According to PBEsol on HSE06 geometries, the Ge vacancy neighboring a substitutional Hf impurity at the Ge site (VGe–HfGe) in hexagonal GeO$_{2}$ (charge -1, spin 1/2, about C1 symmetry, nucleus: O with 1 O at 1.31 Å and 1 Ge at 1.85 Å, 1.31 Å from the atom with the most spin) has an a$_{iso}$(¹⁷O) of -11.2 MHz, an anisotropic ¹⁷O hyperfine coupling constant b (A∥ = a + 2b) of -56.3 MHz, a ¹⁷O nuclear quadrupole coupling e²Qq/h of -12.0 MHz and a spin density integrated over the atom's Voronoi cell of 0.328 electrons.
At the r2SCAN-D4/SMD//B3LYP-D4 level, the Si-O bond cleavage of Si(OH)$_{3}$-OH by aqueous OH⁻ (with 1 more explicit water and 1 M etchant, adduct-forming associative path) (remark: this method missed its lab check; the change with temperature is unreliable; with so few waters the barrier may be far off) shows a log10 of the Eyring rate constant per bond (s⁻¹) at 80 °C and 1 M etchant of 5.5.
At the LAK on r2SCAN geometries level, an O atom (bonded to 1 In and 2 Ga at 1.86 to 2.26 Å) in a-InGaZnO (In:Ga:Zn = 3:2:1) (quenched structure 7, no defects) (remark: such values missed their lab check; a learned potential made the glass) shows a ¹⁷O quadrupolar coupling constant C_Q of 4.03 MHz.
According to transition-state theory with Eckart tunneling on ωB97M-V//ωB97X-D3(BJ), the metathesis reaction TaI$_{5}$ + SiH(CH$_{3}$)$_{3}$ → TaHI$_{4}$ + SiI(CH$_{3}$)$_{3}$ in the gas phase (remark: not checked against measurements) has a common logarithm of the high-pressure limiting rate coefficient in cm³ molecule⁻¹ s⁻¹ at 100 °C of -20.6, a common logarithm of the high-pressure limiting rate coefficient in cm³ molecule⁻¹ s⁻¹ at 200 °C of -19.5, a common logarithm of the high-pressure limiting rate coefficient in cm³ molecule⁻¹ s⁻¹ at 300 °C of -18.8 and a common logarithm of the high-pressure limiting rate coefficient in cm³ molecule⁻¹ s⁻¹ at 400 °C of -18.2.
At the r2SCAN level, the recoil ejection of O from the surface of (100) surface of TiN, bare before 11.2 N per nm² were replaced by O (O knocked outward at 0° to the surface normal, no atom higher, 4 O-Ti bonds to the substrate, 0.71 nm² supercell at 0 K) (remark: not checked against measurements) shows an E$_{removal}$ (neutral O to infinite separation, unrelaxed) of 8.81 eV.
At the ωB97M-V/SMD//B3LYP-D4 level, Si-Si back-bond oxidation of edge SiH(OH)-Si on an H-saturated Si10 cluster mimicking a (100) silicon face, by peroxyacetic acid and HF in water (+3 explicit H2O, [preassociated etchant] = 1 M, stepwise oxidation) (remark: this method missed its lab check) shows a gas-phase electronic contribution to ΔG‡ at 25 °C of 35.8 kJ mol⁻¹, a continuum solvation contribution to the Gibbs energy of activation at 25 °C of -20.5 kJ mol⁻¹, a ZPE correction to the activation free energy at 25 °C of 0.7 kJ mol⁻¹, a thermal enthalpy contribution to the Gibbs free energy of activation at 25 °C of 1.1 kJ mol⁻¹ and an entropic contribution (−TΔS‡) to the Gibbs free energy of activation at 25 °C of 55.4 kJ mol⁻¹.
At the r2SCAN+rVV10//rev-vdW-DF2 level, the reaction Rh(MeCp)* → Rh(cyclo[C(CH2)CHCHCHCH])* + H* on Rh(211) precovered with 5.6 O per nm² (1.07 nm² cell) (remark: the same calculation in rev-vdW-DF2 missed its lab check on clean surfaces' barriers; the search may have missed a lower arrangement of the layer; the slab's lower magnetic state isn't used) shows an activation energy from the adsorbed reactant of 0.80 eV and a reverse barrier height, E$_{b}$,rev, from products at infinite separation on the surface of 1.03 eV.
At the HSE06 on r2SCAN geometries level, an O atom (bonded to 3 Ga; 2.80 Å from the defect) at interstitial H (charge -1; as a hydroxyl; nearest metals Ga at 2.2 Å, Ga at 2.2 Å, Zn at 2.4 Å, Ga at 2.9 Å and Ga at 3.1 Å) in amorphous oxide of Ga and Zn in the atomic ratio 2:1 (remark: such values missed their lab check; a learned potential made the glass; metals trap two of the electrons) shows a ¹⁷O quadrupolar coupling constant C_Q of 4.78 MHz.
At the r2SCAN with semicore states level, an O atom (bonded to 3 Ga at 1.85 to 1.99 Å) in amorphous In-Ga oxide (In:Ga = 1:5) (defect-free, quenched sample 7) (remark: such values missed their lab check; a learned potential made the glass) shows a ¹⁷O quadrupolar coupling constant C_Q of 6.53 MHz.
At the PBEsol on rescaled r2SCAN geometries level, an extra O atom in amorphous Ti42C17N41 (in one cell, at the most stable site, with nearby atoms Ti 1.87, Ti 1.99, Ti 2.01, Ti 2.25 Å away, without zero-point energy) (remark: not checked against measurements; a learned potential made the glass) shows a dissolution energy per atom from gaseous triplet O$_{2}$ at the most stable site of -3.55 eV.
At the r2SCAN level, a free-standing 1.17 nm diameter [100] nanowire of OsAl in Pm-3m (24 atoms per repeat, as Al12Os12, 300 K, current along the wire, by projection on atomic spheres) (remark: magnetic here, unlike the bulk, perhaps spuriously; functionals differ widely on its moments) shows a fraction of the ballistic conductance carried by undercoordinated atoms of 67.0 %.
According to CCSD(T)//ωB97X-D3(BJ), the homogeneous gas reaction SiH$_{2}$I$_{2}$ + GeH$_{2}$ → GeH$_{3}$SiHI$_{2}$ (bond insertion) (remark: the same calculation in ωB97M-V missed its lab check on activation energies; part of the path wasn't followed, so the barrier may be higher; its basis overbinds saddles with such heavy atoms, so the barrier is probably too low) has an enthalpy barrier at 298 K for the singlet channel relative to the free reactants of -28.6 kJ mol⁻¹.